Within r2SCAN+rVV10, a Bi6SnSe10(0001) slab [R-3m] (Se termination above Bi, Se, Bi, Se, Se, Bi, Se and Sn) is found to have a cleavage energy of 19.3 meV/Å² and a tensile surface stress averaged over directions of 0.2 N/m.